First-principles data

1. diamond cubic Si (Fd-3m), Ge on Si's site next to a vacancy of Si, charge +1, spin 1/2, about Cs symmetry, nucleus: Si with 4 Si at 2.36 Å, 5.92 Å from the atom with the most spin, mean of 2 alike: PBEsol on HSE06 geometries (remark: sensitive to the k-mesh; the isotropic part lacks core polarization) A$_{iso}$(²⁹Si) -12.6 MHz, axial spin-dipolar term b of the ²⁹Si A-tensor (A∥ = a$_{iso}$ + 2b) -1.67 MHz
2. 4H-SiC, O interstitial (O$_{\mathrm{i}}$), 4H polytype, charge +1, spin 1/2, about Cs symmetry, nucleus: Si with 4 C at 1.86 to 1.89 Å, 4.41 Å from the atom with the most spin, mean of 2 alike: r²SCAN on HSE06 geometries (remark: the isotropic part lacks core polarization) A$_{iso}$(²⁹Si) -13.0 MHz, axial spin-dipolar term b of the ²⁹Si A-tensor (A∥ = a$_{iso}$ + 2b) -1.56 MHz
3. beta-Si$_3$N$_4$ (#176), P-for-N substitution (P$_{\mathrm{N}}$), charge -1, spin 1/2, on the N site with 3 Si at a mean 1.74 Å, about C1 symmetry, nucleus: Si with 3 N at 1.75 to 1.76 Å, 1 P at 2.18 Å and 1 Si at 2.45 Å, with the most spin: HSE (remark: this charge is never the stable one; the isotropic part lacks core polarization) A$_{iso}$(²⁹Si) -272 MHz, axial spin-dipolar term b of the ²⁹Si A-tensor (A∥ = a$_{iso}$ + 2b) -34.1 MHz